Calculated properties

PdZn5 [P-62m, hexagonal], neutral zinc vacancy (next to 2 Pd and 10 Zn), simulation box of 36 atoms by r²SCAN => mean radial displacement of the defect's first coordination shell (positive outward) -0.046 Å, maximum displacement of a host atom from its unrelaxed position 0.090 Å
ZrMnPt2 [P4/mmm, tetragonal], neutral platinum vacancy, simulation box of 32 atoms by r²SCAN => mean radial displacement of the defect's first coordination shell (positive outward) -0.014 Å, maximum displacement of a host atom from its unrelaxed position 0.123 Å
YFe2GeP [I4mm], neutral Fe-on-P antisite, 25-atom cell by r²SCAN (remark: doubtful) => mean radial displacement of the defect's first coordination shell (positive outward) 0.029 Å, maximum displacement of a host atom from its unrelaxed position 0.101 Å
La2YScO6 [Pm, monoclinic], neutral oxygen vacancy (site 6 of 6), simulation box of 30 atoms by r²SCAN => mean radial displacement of the defect's first coordination shell (positive outward) 0.055 Å, maximum displacement of a host atom from its unrelaxed position 0.130 Å
ordered Ga0.875Al0.125As [Cm, monoclinic], neutral arsenic vacancy (site 8 of 8), simulation box of 48 atoms by GGA-PBEsol => mean radial displacement of the defect's first coordination shell (positive outward) -0.278 Å, maximum displacement of a host atom from its unrelaxed position 0.651 Å
Mg3ZnIn [C2/m], neutral Mg vacancy (next to 1 In, 7 Mg and 5 Zn), 30-atom cell by r²SCAN => mean radial displacement of the defect's first coordination shell (positive outward) -0.026 Å, maximum displacement of a host atom from its unrelaxed position 0.382 Å
BaNbAs [P4/nmm, tetragonal], neutral barium vacancy, simulation box of 24 atoms by r²SCAN => mean radial displacement of the defect's first coordination shell (positive outward) 0.004 Å, maximum displacement of a host atom from its unrelaxed position 0.073 Å
Ga5AlP3As3 [P3m1], neutral As vacancy (site 2 of 3), 36-atom cell by r²SCAN => mean radial displacement of the defect's first coordination shell (positive outward) -0.240 Å, maximum displacement of a host atom from its unrelaxed position 0.360 Å
CaPt4Au8 [C2/m, monoclinic], neutral gold vacancy (next to 5 Au, 1 Ca and 4 Pt), simulation box of 26 atoms by r²SCAN => mean radial displacement of the defect's first coordination shell (positive outward) -0.090 Å, maximum displacement of a host atom from its unrelaxed position 0.549 Å
Mg6SiO8 [Fm-3m, cubic], neutral silicon antisite on the magnesium site, simulation box of 60 atoms by r²SCAN => mean radial displacement of the defect's first coordination shell (positive outward) 0.090 Å, maximum displacement of a host atom from its unrelaxed position 0.239 Å
ordered In0.2Al0.8P [I-4m2, tetragonal], neutral indium vacancy, simulation box of 50 atoms by r²SCAN => mean radial displacement of the defect's first coordination shell (positive outward) -0.270 Å, maximum displacement of a host atom from its unrelaxed position 0.341 Å
HfSn3S7Se [Cm, monoclinic], neutral tin vacancy (next to 4 S and 2 Se), simulation box of 24 atoms by r2SCAN+D3(BJ) => mean radial displacement of the defect's first coordination shell (positive outward) -0.208 Å, maximum displacement of a host atom from its unrelaxed position 1.203 Å